HfMoN3W (space group Imm2) (at a pressure of 2.5 GPa) was studied in DFT (PBEsol), where its cell volume per atom equals 10.9 Å3/atom. Within r2SCAN meta-GGA, MoSn2 (space group P6_222) is found to have a formation energy of 0.06 eV atom⁻¹.